MnP5Si3 (P1) by r2SCAN => net spin moment 0.00 μB per atom
ordered YGa0.5Al2.5 (Cmcm) by r2SCAN => net spin moment 0.00 μB per atom
Bi3S6Sb (R3) by r2SCAN+rVV10 => net spin moment 0.00 μB per atom
BaClH (P4/nmm) by r2SCAN+rVV10 => net spin moment 0.00 μB per atom
Si2(CN2)N2 (Aea2) by PBE0 => net spin moment 0.00 μB per atom
As7LiNa6S14Sc14 (R3) by r2SCAN+rVV10 => net spin moment 0.00 μB per atom
Ge7Se (C2/m) by HSE06 => net spin moment 0.00 μB per atom
AsBrF2 (Pca21) by r2SCAN+D4 => net spin moment 0.00 μB per atom
BaPd4Sb4 (Cmcm) by r2SCAN => net spin moment 0.00 μB per atom
Ga3Ge2Te2Zn (C2) by r2SCAN+rVV10 => net spin moment 0.00 μB per atom
WSi12As6 (R-3) by r2SCAN => net spin moment 0.00 μB per atom
Bi2Nb (I4/mcm) by r2SCAN+rVV10 => net spin moment 0.00 μB per atom
Ag2GeMgTe4 (Pmn21) by r2SCAN => net spin moment 0.00 μB per atom
CrMnSi4 (P4/mmm) by r2SCAN => net spin moment 0.16 μB per atom
AuCaI (P-3m1) by optB86b-vdW => net spin moment 0.00 μB per atom
AlCd2CuTe4 (I-42m) by r2SCAN+rVV10 => net spin moment 0.00 μB per atom
NaBa4Ga2B8O18Br3 (P42nm) by r2SCAN => net spin moment 0.00 μB per atom
Ge4Se (Immm) by r2SCAN => net spin moment 0.00 μB per atom
As4S5 (P21/m) by HSE06+D3 => net spin moment 0.00 μB per atom
LaScNi2Bi2 (P-4m2) by r2SCAN => net spin moment 0.00 μB per atom
NOV3 (R-3) by r2SCAN => net spin moment 0.01 μB per atom
Pt6SnTi (I4/mmm) by r2SCAN => net spin moment 0.00 μB per atom
C3GaYb (P6/mmm) by r2SCAN => net spin moment 0.00 μB per atom
CdCo5In10 (Pm) by r2SCAN (remark: the magnetic order is undecided) => net spin moment 0.31 μB per atom
AlAs2Cs2Ir2Se2 (P-4m2) by r2SCAN => net spin moment 0.00 μB per atom
ordered Cd0.5Zn0.5In2SnAs4 (P-4) by rev-vdW-DF2 => net spin moment 0.00 μB per atom
NaHoF4 (C2/c) by r2SCAN0 (remark: 4f moments left out) => net spin moment 0.00 μB per atom
O2Ti (Pmmn) by r2SCAN => net spin moment 0.00 μB per atom
TiNbVB6 (P-6m2) by r2SCAN (remark: the magnetic order is undecided) => net spin moment 0.00 μB per atom
RaZrS3 (P63/mmc) by r2SCAN+rVV10 => net spin moment 0.00 μB per atom
AgAlBe2O4 (P-3m1) by r2SCAN => net spin moment 0.00 μB per atom
Cs3Bi2V2O8(AsO4) (C2/c) by PBEsol => net spin moment 0.00 μB per atom